Calculated properties

Task: estimate the LAK on r²SCAN geometries result for a Zn atom (bonded to 4 O; 3.37 Å from the defect) at an O vacancy holding two H (charge +2; as one H on metal and a hydroxyl; the missing O was bonded to 2 In, 1 Ga and 1 Zn; nearest metals In at 1.6 Å, Ga at 2.4 Å, In at 2.5 Å, Zn at 2.8 Å and In at 3.7 Å) in amorphous 4:1:1 indium-gallium-zinc oxide (remark: such values missed their lab check; a learned potential made the glass; the sign means little, as η is near 1).
Answer: nuclear quadrupole coupling constant C_Q of ⁶⁷Zn -24.3 MHz

Task: estimate the r2SCAN meta-GGA result for a Mo atom (bonded to 1 O at 2.14 Å, 8 Mo at 2.64 to 3.17 Å and 1 Nb at 3.13 Å; bonded to the added Nb; in the electrode's outer plane) at Nb on Al's site (2.1 Å into the amorphous Al2O3 from the electrode's outer plane) in a stack of Mo(110)/amorphous Al2O3/Mo(110) with an excess of 6.2 O atoms nm⁻² (remark: one small model of the interface; the stack has a lower, rebuilt form).
Answer: q_Bader(Mo) in the ground state 0.24 e

Q: What does r²SCAN with HSE06 band edges give for a Sb substitutional on Sc (SbSc) in ordered Sc0.125Al0.875N in Cm (atomically ordered alloy, growth limit most favourable to defect formation, antimony and scandium chemical potentials of 0 and -3.33 eV, respectively, measured from the elements) (remark: the host itself is unstable; the chemical potentials are unsure; not checked against measurements)?
A: The formation energy E_f of the defect with charge +2 for a Fermi level at the top of the valence band is -3.08 eV, the formation energy E_f of the defect with charge +1 for a Fermi level at the top of the valence band is 0.34 eV, the formation energy E_f of the defect with charge 0 for a Fermi level at the top of the valence band is 3.90 eV, the formation energy E_f of the defect with charge -1 for a Fermi level at the top of the valence band is 8.77 eV, the formation energy E_f of the defect with charge -2 for a Fermi level at the top of the valence band is 13.93 eV and the formation energy E_f of the defect with charge -3 for a Fermi level at the top of the valence band is 19.66 eV.

Q: What does scalar-relativistic r²SCAN give for an isolated system of one neutral scandium atom and one neutral xenon atom (lowest-energy electronic solution found, interaction potential in units of the bare nucleus–nucleus Coulomb energy) (remark: not checked against measurements)?
A: The screening function χ at an internuclear separation of 3.25 Å is 2.82e-05, the screening function χ at an internuclear separation of 3.5 Å is 1.61e-05 and the screening function χ at an internuclear separation of 3.75 Å is 8.49e-06.

Q: What does HSE06+rVV10 on r²SCAN+rVV10 geometries give for single Ga atom on free-standing ML 1T-SnS2 with a top-bottom S vacancy pair at the shortest possible separation (adsorption configuration, supercell of 46 atoms excluding the adatom) (remark: the spin state depends on the k-mesh)?
A: The highest occupied eigenvalue aligned to the electrostatic vacuum potential on the atom's side is -5.13 eV and the LUMO level, with the atom-side vacuum level as zero is -4.84 eV.

Q: What does LAK give for PbPdY in P-62m (DFT-r2SCAN optimised crystal structure)?
A: The ballistic conductance per unit area across the (0001) plane is 0.441 ×10¹⁵ S/m², the ballistic conductance per unit area across the (10-10) plane is 0.160 ×10¹⁵ S/m², the ballistic conductance per unit area across the (11-20) plane is 0.157 ×10¹⁵ S/m² and the ballistic conductance per unit area across the (10-11) plane is 0.395 ×10¹⁵ S/m².

Task: estimate the rev-vdW-DF2 result for CH3I* dissociation to CH3* + I* over the Ru/Si-terminated CsCl-type RuSi(110) slab (remark: not checked against measurements).
Answer: energy change of the surface reaction, each species adsorbed on its own -0.80 eV

Q: What does r²SCAN-D4//ωB97X-D3(BJ) give for the gas-phase dissociation PH2(OtBu) → PH(OtBu) + H (remark: not checked against measurements)?
A: The bond dissociation energy at 0 K is 3.08 eV.

Task: estimate the RPBE//rev-vdW-DF2 result for CN adsorbed on Mo(110) (1.12 nm² surface supercell).
Answer: average formation energy per adsorbate at a coverage of 0.9 nm⁻², relative to gas-phase CH4, NH3 and H2 1.12 eV, average formation energy per adsorbate at a coverage of 1.8 nm⁻², relative to gas-phase CH4, NH3 and H2 1.06 eV, average formation energy per adsorbate at a coverage of 2.7 nm⁻², relative to gas-phase CH4, NH3 and H2 1.13 eV, average formation energy per adsorbate at a coverage of 3.6 nm⁻², relative to gas-phase CH4, NH3 and H2 1.15 eV, average formation energy per adsorbate at a coverage of 4.5 nm⁻², relative to gas-phase CH4, NH3 and H2 1.26 eV and average formation energy per adsorbate at a coverage of 5.3 nm⁻², relative to gas-phase CH4, NH3 and H2 1.35 eV

Task: estimate the r²SCAN+rVV10//rev-vdW-DF2 result for an adlayer of NO on Mo/Si-terminated tetragonal MoSi2(110) (1.25 nm² cell) (remark: not checked against measurements; at best metastable in rev-vdW-DF2).
Answer: average chemisorption or physisorption energy per adsorbate at 0.8 per nm², negative if bound -3.27 eV and average chemisorption or physisorption energy per adsorbate at 6.4 per nm², negative if bound -2.51 eV

Q: What does ωB97M(2)//PBE0-D3(BJ) give for the gas-phase reaction CH3CH(CH3)NCH2 → CH3CHNCH2 + CH3 (remark: not checked against measurements)?
A: The enthalpy change for the reaction at 298 K is 324.4 kJ mol⁻¹.

Task: estimate the harmonic transition-state theory on RPBE//rev-vdW-DF2 result for the reaction Ir(Me-amd)(CO)2* → Ir(CH3NC(CH2)NCH3)(CO)2* + H* on Si-terminated IrSi(011) (axes b < a < c) (Me-amd: N,N'-dimethylacetamidinate).
Answer: log10(k_1/s⁻¹), forward step, T = 200 °C -1.2, log10(k_1/s⁻¹), forward step, T = 300 °C 1.1, log10(k_1/s⁻¹), forward step, T = 400 °C 2.7, log10 of the backward rate constant in site⁻¹ s⁻¹ at 300 °C and unit coverages 3.3 and reactive sticking coefficient at 300 °C (log10) -8.2